Computed values

We ran transition-state theory on optB88-vdW//r²SCAN+rVV10 on the reaction [C4H9S]* + Mo(NtBu)2(NMe2)2 → NMe2* + [C4H9S]Mo(NtBu)2(NMe2) (Mo(NtBu)2(NMe2)2 = bis(tert-butylimido)bis(dimethylamido)molybdenum) at a full inhibitor layer of butanethiol (bound by BuSH → C4H9S* + ½ H2; 6.1 per nm²), less one molecule per cell, on clean (110) surface of tungsten (A = 1.48 nm², P = 10 Pa) (remark: not checked against measurements; from a constrained structure, not a true saddle; the final products' energy is unknown; the reference layer relaxed to a lower form; with estimated vibrations) and found that its log10 of the site-normalized net reaction rate in s⁻¹ at 150 °C, with competing channels neglected is -83.5, its log10 of the site-normalized net reaction rate in s⁻¹ at 250 °C, with competing channels neglected is -68.8 and its log10 of the site-normalized net reaction rate in s⁻¹ at 350 °C, with competing channels neglected is -58.8. We ran transition-state theory on r²SCAN+rVV10 on the reaction Hf(NEtMe)4 → Hf(NEtMe)3* + NEtMe* (Hf(NEtMe)4 = tetrakis(ethylmethylamido)hafnium) on bare NiAl(110) (0.92 nm² cell, gas at 10 Pa) (remark: this method missed its lab check on sticking probabilities; crowded by its periodic images) and found that its log10 of the prefactor of the reaction from the adsorbed state in s⁻¹ at 250 °C is 12.9 and its base-10 logarithm of the unimolecular rate constant from the adsorbed state in s⁻¹ at 250 °C is 7.8. When the reaction CoCp2 → C10H9Co* + H* (by C-H scission, with the H going to the surface's N; CoCp2 = bis(cyclopentadienyl)cobalt) on TiN (100), bare (surface cell area 1.16 nm²) is calculated with rev-vdW-DF2//r²SCAN+rVV10 (remark: not checked against measurements), the final-state energy with products adsorbed, relative to reactants at infinite separation is 0.13 eV. When the reaction Ge-H* + SiCl4 → Ge-SiCl3* + HCl on Ge(100)-(2×1) with two H per dimer, one on each dimer atom (A = 1.28 nm², P = 10 Pa) is calculated with transition-state theory on rev-vdW-DF2//r²SCAN+rVV10 (remark: this method missed its lab check on sticking probabilities; with estimated vibrations), the base-10 logarithm of the unimolecular rate constant from the adsorbed state in s⁻¹ at 250 °C is -2.7. We ran transition-state theory on rev-vdW-DF2//r²SCAN+rVV10 on the reaction O-H* + Ru(EtCp)2 → O-Ru(EtCp)* + EtCpH (Ru(EtCp)2 = bis(ethylcyclopentadienyl)ruthenium) at a full inhibitor layer of trimethoxy(propyl)silane (bound by Si(nPr)(OMe)3 + H* → SiC5H13O2* + CH4O; 2.8 per nm²), less one molecule per cell, on a-SiO<sub>2</sub> slab with 4.1 surface OH per nm² (A = 1.45 nm², P = 10 Pa) (remark: not checked against measurements; one patch of a glass that a learned potential made; the slab has a lower form; with estimated vibrations) and found that its log10 k in s⁻¹ for the product desorption step at 250 °C is 8.8. When the reaction O-H* + MoCl5 → O-MoCl4* + HCl at a full inhibitor layer of trimethoxy(phenyl)silane (bound by SiPh(OMe)3 + H* → SiC8H11O2* + CH4O; 1.8 per nm²) on a-Al<sub>2</sub>O<sub>3</sub> slab with 7.2 surface OH per nm² (surface cell area 1.11 nm²) is calculated with r²SCAN+rVV10 (remark: not checked against measurements; one patch of a glass that a learned potential made; the slab has a lower form), the ΔE<sub>TS</sub> (vs. separated reactants) is 0.22 eV, the activation energy E<sub>a</sub> referenced to the adsorbed state is 1.24 eV, the ΔE<sub>TS</sub> = E<sub>TS</sub>(with inhibitor) − E<sub>TS</sub>(without inhibitor), best site on each surface is 1.54 eV, the final-state energy with products adsorbed, relative to reactants at infinite separation is -0.26 eV and the ΔE, separated reactants → separated products is -0.26 eV. When HfCl4 adsorbed on a full inhibitor layer of p-toluidine (bound by toluidine → C7H8N* + ½ H2; 1.9 per nm²) on clean (0001) surface of ruthenium (surface cell area 1.57 nm²) is calculated with transition-state theory on optB88-vdW//r²SCAN+rVV10 (remark: not checked against measurements; with estimated vibrations), the Arrhenius parameter E<sub>a</sub> of molecular desorption at 250 °C is 1.01 eV, the log10 k<sub>des</sub> (k<sub>des</sub> in s⁻¹) for desorption of the intact molecule at 150 °C is 5.5, the log10 k<sub>des</sub> (k<sub>des</sub> in s⁻¹) for desorption of the intact molecule at 250 °C is 7.8 and the log10 k<sub>des</sub> (k<sub>des</sub> in s⁻¹) for desorption of the intact molecule at 350 °C is 9.4. We ran transition-state theory on optB88-vdW//r²SCAN+rVV10 on the reaction C4H9S* → C4H9* + S* at a full inhibitor layer of butanethiol (bound by BuSH + OH* → C4H9S* + H2O; 3.8 per nm²) on non-crystalline RuO<sub>2</sub> skin on Ru(0001) carrying 3.8 OH groups per nm² (native oxide of ruthenium, modelled) (surface cell area 1.57 nm²) (remark: r2SCAN+rVV10 missed its lab check on layers' densities and losses; a structure isn't fully relaxed; its electronic state is in doubt; one patch of a glass that a learned potential made; the loss may only thin the layer; the product can fall back, so it assumes a further step that takes 1 s; the products may lie far above their lowest places; with estimated vibrations) and found that its log10 of the site-normalized net reaction rate in s⁻¹ at 150 °C, with competing channels neglected is -13.1, its log10 of the site-normalized net reaction rate in s⁻¹ at 250 °C, with competing channels neglected is -10.6, its log10 of the site-normalized net reaction rate in s⁻¹ at 350 °C, with competing channels neglected is -8.9 and its log10 of the site-normalized net reaction rate in s⁻¹ at 450 °C, with competing channels neglected is -7.7. When (cyclopentadienyl)trimethoxohafnium adsorbed on a full inhibitor layer of acetylacetone (enol) (bound by Hacac → C5H7O2* + ½ H2; 2.7 per nm²) on bare Cu(111) (1.48 nm² cell) is calculated with r²SCAN+rVV10 (remark: the inhibitors move aside, over an unknown barrier), the nearest-neighbor distance from the molecule's C to surface Cu is 2.87 Å, the z-position of the precursor Hf relative to the top heavy atom of the undisturbed layer is 1.6 Å and the net Bader charge on the adsorbed molecule is -0.03 e. We ran rev-vdW-DF2//r²SCAN+rVV10 on MoO2Cl2 adsorbed on a full inhibitor layer of (dimethylamino)trimethylsilane (bound by SiMe3(NMe2) + H* → SiC3H9* + C2H7N; 3.1 per nm²), less one molecule per cell, on surface-hydroxylated (-111)-oriented monoclinic HfO<sub>2</sub> carrying 2.3 terminally bound and 2.3 bridged OH per nm² (surface cell area 1.31 nm²) (remark: not checked against measurements; the reference layer relaxed to a lower form) and found that its energy change on adsorption of the intact molecule (negative if bound) is -1.57 eV. We ran r²SCAN+rVV10 on the reaction O-H* + HfCl4 → O-HfCl3* + HCl at a full inhibitor layer of (dimethylamino)trimethylsilane (bound by SiMe3(NMe2) + H* → SiC3H9* + C2H7N; 2.3 per nm²), less one molecule per cell, on hydroxylated rutile SnO2(110), with 4.7 terminal OH and 4.7 bridging OH per nm² (1.29 nm² cell) (remark: an unconfirmed saddle; sensitive to the slab's thickness) and found that its Bader net atomic charge of the reacting O at the saddle point is -1.29 e, its Bader net atomic charge of the reacting H at the saddle point is 0.59 e, its Bader net atomic charge of the reacting Hf at the saddle point is 2.55 e and its Bader net atomic charge of the reacting Cl at the saddle point is -0.70 e. When the reaction MoCl5 → MoCl5* (in which the surface's Si-Si bond parts) on Si(110), with one H on each top Si atom (1.25 nm² cell) is calculated with rev-vdW-DF2//r²SCAN+rVV10 (remark: not checked against measurements), the final-state energy with products adsorbed, relative to reactants at infinite separation is 0.26 eV. When (1,3-cyclohexadiene)(methylcyclopentadienyl)iridium adsorbed on non-crystalline Si<sub>3</sub>N<sub>4</sub> with 4.3 surface NH<sub>2</sub> and 4.3 surface NH per square nanometer (surface cell area 1.16 nm²) is calculated with r²SCAN+rVV10 (remark: one patch of a glass that a learned potential made; the slab has a lower form), the nearest-neighbor distance from the molecule's H to surface Si is 2.94 Å and the net Bader charge on the adsorbed molecule is -0.02 e. When the reaction aniline → NHPh* + H* (by N-H scission, with the H going to the surface's N) on clean c-TaN(100), distorted (A = 1.54 nm², P = 10 Pa) is calculated with transition-state theory on r²SCAN+rVV10 (remark: this method missed its lab check on sticking probabilities; a structure isn't fully relaxed; the ideal slab's distortion is peculiar to this cell; the product can fall back, so it assumes a further step that takes 1 s; with estimated vibrations), the log10 of the site-normalized net reaction rate in s⁻¹ at 150 °C, with competing channels neglected is -5.0, the log10 of the site-normalized net reaction rate in s⁻¹ at 250 °C, with competing channels neglected is -3.9, the log10 of the site-normalized net reaction rate in s⁻¹ at 350 °C, with competing channels neglected is -3.2 and the log10 of the site-normalized net reaction rate in s⁻¹ at 450 °C, with competing channels neglected is -2.7. We ran transition-state theory on rev-vdW-DF2//r²SCAN+rVV10 on the reaction Ru(EtCp)* + H2 → RuH(EtCp)* + H* (with that H on an atom that held the fragment) on amorphous MoO3 with 4.1 OH per nm² (a model of molybdenum's native oxide), carrying the product of O-H* + Ru(EtCp)(dmpd) → O-Ru(EtCp)* + Hdmpd (1.46 nm² cell, gas at 10 Pa) (remark: not checked against measurements; from a constrained structure, not a true saddle; one patch of a glass that a learned potential made; the precursor's own reaction is doubtful; the product can fall back, so it assumes a further step that takes 1 s; with estimated vibrations) and found that its log10 of the site-normalized net reaction rate in s⁻¹ at 150 °C, with competing channels neglected is -9.8, its log10 of the site-normalized net reaction rate in s⁻¹ at 250 °C, with competing channels neglected is -9.9, its log10 of the site-normalized net reaction rate in s⁻¹ at 350 °C, with competing channels neglected is -9.9 and its log10 of the site-normalized net reaction rate in s⁻¹ at 450 °C, with competing channels neglected is -10.0. We ran transition-state theory on rev-vdW-DF2//r²SCAN+rVV10 on the reaction CH3O3S* + H2 → MeSO3H + H* at a full inhibitor layer of methanesulfonic acid (bound by MeSO3H → CH3SO3* + ½ H2; 5.9 per nm²) on clean (110) surface of molybdenum (A = 1.54 nm², P = 10 Pa) (remark: r2SCAN+rVV10 missed its lab check on layers' densities and losses; a higher saddle may lie on the way; an unconfirmed saddle; with estimated vibrations) and found that its Arrhenius activation energy for reaction from the adsorbed state (250 °C) is 1.06 eV, its base-10 logarithm of the unimolecular rate constant from the adsorbed state in s⁻¹ at 250 °C is 4.2, its log10 of the back-reaction rate constant in s⁻¹ at 250 °C is 8.0 and its log10 of the probability of reaction per gas-surface collision at 250 °C is -10.4.